Calculated properties

the gas-phase reaction Ru(MeCp)2 → Ru(MeCp) + MeCp was studied in ωB97M(2)//PBE0-D3(BJ) (remark: not checked against measurements; far from the other functionals), where its reaction enthalpy at 298 K equals 621.6 kJ mol⁻¹.
Within r2SCAN meta-GGA, an O atom (bonded to 3 In at 2.02 to 2.14 Å) in amorphous In-Ga-Zn-O (In:Ga:Zn = 2:1:1) (defect-free, quenched sample 2) (remark: such values missed their lab check; a learned potential made the glass; the sign means little, as η is near 1) is found to have a ¹⁷O quadrupole coupling C_Q (eQV_zz/h) of 5.41 MHz and an EFG asymmetry parameter η of 0.94.
Within r²SCAN + Landauer transport, a Σ5 (001) coincidence-site-lattice twist boundary decorated with titanium in body-centred cubic molybdenum (substituting for Mo, 2.01 solute atoms per nm²) (remark: this method missed its lab check on pure metals' clean boundaries; the solute hardly binds there; the solute's site lies off the boundary plane; may not be converged) is found to have a segregation-induced change in GB specific resistance of 0.070 fΩ m², a specific resistance of 1.19 fΩ m², a mean reflection coefficient for electrons of 59.5 % and an areal Landauer conductance of 0.5000 ×10¹⁵ S/m².
Within r²SCAN+rVV10, a free-standing (100) slab of monoclinic (P21/c) HfO₂ with 2 cation layers (bare) (remark: not checked against measurements) is found to have a mean cation–O bond length for 2-coordinate O at the surface of 1.95 Å, an average q_Bader of surface O bound to 2 cations of -1.20 e, a mean cation–O bond length for 4-coordinate O at the surface of 2.20 Å and an average q_Bader of surface O bound to 4 cations of -1.35 e.
An O atom (bonded to 1 In and 3 Ga; to 3 Ga without the defect; 2.45 Å from the defect) at an O vacancy holding one H (charge -1; as H on metal; the missing O was bonded to 2 In and 1 Ga; nearest metals Ga at 1.8 Å, In at 1.8 Å, In at 2.0 Å, Ga at 3.2 Å and Ga at 3.2 Å) in amorphous In-Ga-Zn-O (In:Ga:Zn = 1:3:2) was studied in r2SCAN meta-GGA (remark: such values missed their lab check; a learned potential made the glass; it may ionize in a larger cell; metals trap two of the electrons, and in HSE06 such forms are almost never as stable as charge +1), where its ¹⁷O quadrupole coupling C_Q (eQV_zz/h) equals 3.63 MHz and its EFG asymmetry parameter η equals 0.49.
Within r2SCAN meta-GGA, the nearest metal to an H on metal at an O vacancy holding two H (charge 0) in amorphous InGaZnO₄ (remark: such values missed their lab check, which had only other elements; a learned potential made the glass; some sites include a lasting rearrangement of the glass) is found to have a site-averaged magnitude of C_Q for ¹¹⁵In (8 sites with In in that position) of 343 MHz, a lowest absolute value of C_Q(¹¹⁵In) across 8 sites occupied by indium of 154 MHz, a largest absolute ¹¹⁵In quadrupole coupling constant C_Q among 8 sites where the atom is In of 570 MHz and a 1σ width of the distribution of indium-115 quadrupolar coupling (C_Q) magnitudes over 8 In sites of 134 MHz.
Mn on the Si site (Mn_Si) in β-silicon nitride (charge +1, spin 1, about Cs symmetry, nucleus: Mn with 4 N at 1.74 to 1.78 Å, part of the defect and with the most spin) was studied in HSE06 hybrid DFT (remark: transition-metal guests' couplings missed their lab check; the orbital term is left out, and may be large), where its smallest-magnitude principal value of the ⁵⁵Mn hyperfine tensor equals -45.3 MHz, its principal value of A(⁵⁵Mn) with the second-largest magnitude equals -60.6 MHz, its largest-magnitude principal value of the ⁵⁵Mn hyperfine tensor equals -147 MHz and its contact hyperfine coupling of manganese-55 arising from core spin polarization equals -246 MHz.
Within RPBE//rev-vdW-DF2, Ru(C2H5)Cp(CO)2 adsorbed on Ru(0001) (remark: the same calculation in rev-vdW-DF2 missed its lab check) is found to have a chemisorption or physisorption energy (negative if bound) of -0.34 eV and an E_form using solid Ru and CH₄, H₂O and H₂ gases as references of 11.76 eV.